Simulation summary

* La3ZnGaSe7 [P63], Si on Ga's site, in the growth that favours it most: r2SCAN+rVV10 with HSE06 band edges (remark: further charges may be stable) formation energy with Fermi level at valence band top (charge +1) -0.96 eV
* strontium trisulfide [Aea2], nitrogen incorporated on the sulfur sublattice, Wyckoff position 8b at (0.14, 0.17, 0.64), most favourable chemical potential limit for the defect: r2SCAN+rVV10 with HSE06 band edges (remark: further charges may be stable) formation energy with Fermi level at valence band top (charge 0) 2.69 eV, formation energy with Fermi level at valence band top (charge -1) 3.73 eV